Q: What does r2SCAN give for TiAgLaO4 (#129) (at 9 GPa)?
A: The hole eff. mass (directional harmonic avg.) is 1.175 m_0.

Task: estimate the r2SCAN result for PtHfSr2O6 (#225) (remark: doubtful).
Answer: hole eff. mass (directional harmonic avg.) 1.661 m_0

Task: estimate the mTASK result for strontium stannate (#74) (+3.6% uniaxial strain along [010]) (remark: doubtful).
Answer: hole eff. mass (directional harmonic avg.) 1.671 m_0

Task: estimate the rVV10 result for C10H12As2 (#2) (remark: doubtful: two programs disagree under rVV10).
Answer: hole eff. mass (directional harmonic avg.) 3.735 m_0

Q: What does optB88-vdW give for Sr2Al2Te5 (P-3m1) (on the lattice of Ca2Al2Te5)?
A: The hole eff. mass (directional harmonic avg.) is 0.462 m_0.

Q: What does r2SCAN give for Al4Ga2InSc3As10 (#5)?
A: The hole eff. mass (directional harmonic avg.) is 0.634 m_0.

Q: What does r2SCAN+D4 give for Si2S3Se (#2) (P-1 order with 50% unlike pairs)?
A: The hole eff. mass (directional harmonic avg.) is 1.685 m_0.

Task: estimate the HSE06 result for CsRbH2Cl4 (I422) (at 0.5 GPa) (remark: doubtful).
Answer: hole eff. mass (directional harmonic avg.) 1.577 m_0

Q: What does rVV10 give for C6H6BFO2 (#14) (+2% biaxial strain in the (010) plane) (remark: doubtful: two programs disagree under rVV10)?
A: The hole eff. mass (directional harmonic avg.) is 3.885 m_0.

Q: What does r2SCAN give for K2Sb2SSe3 (#1) (at 6 GPa)?
A: The hole eff. mass (directional harmonic avg.) is 0.578 m_0.

Q: What does WC give for anti-K2NiF4-type Bi2Ca4O?
A: The hole eff. mass (directional harmonic avg.) is 0.176 m_0.

Task: estimate the r2SCAN result for HgB2GeO6 (#148).
Answer: hole eff. mass (directional harmonic avg.) 1.705 m_0

Q: What does PBEsol+D3(BJ) give for SnCd2Se3S (#8) (remark: doubtful)?
A: The hole eff. mass (directional harmonic avg.) is 0.435 m_0.

Q: What does PBEsol give for K3BBi2 (C2/c)?
A: The hole eff. mass (directional harmonic avg.) is 0.533 m_0.

Task: estimate the r2SCAN+D3(BJ) result for Ti4O4TeS3 (#107).
Answer: hole eff. mass (directional harmonic avg.) 0.495 m_0 and median energy of optical transitions 2.972 eV

Q: What does PBEsol give for GaScY2O6 (#148) (remark: doubtful)?
A: The hole eff. mass (directional harmonic avg.) is 1.463 m_0.